Ba3Bi2 (R-3, No. 148)
functional: PBEsol
energy of formation: -0.98 eV/atom